Calculated properties

[B2GP-PLYP-D3(BJ)//ωB97X-D3(BJ)] gas-phase EI fragmentation InCl2(OSiH3) + e⁻ → [SiH3O]⁺ (rearrangement ion) + InCl2 + 2e⁻ (remark: not checked against measurements): 0 K thermochemical limit for the reaction = 9.83 eV
[r²SCAN-D4//ωB97X-D3(BJ)] process BrF5(g) + e⁻ → BrF4(g) + F⁺(g) + 2e⁻ (remark: not checked against measurements): 0 K thermochemical limit for the reaction = 19.89 eV
[ωB97M-V//ωB97X-D3(BJ)] gas-phase dissociative ionization e⁻ + mmp → CH3OCH2C(O)CH3⁺ + CH3 + 2 e⁻, parent molecule: 1-methoxy-2-methyl-2-propoxyl radical (remark: not checked against measurements): 0 K thermochemical limit for the reaction = 9.18 eV
[PBE0-D3(BJ)//ωB97X-D3(BJ)] the gas-phase dissociative electron attachment e⁻ + AlH(NHtBu) → AlH⁻ + NHtBu (remark: not checked against measurements): 0 K thermochemical limit for the reaction = 2.53 eV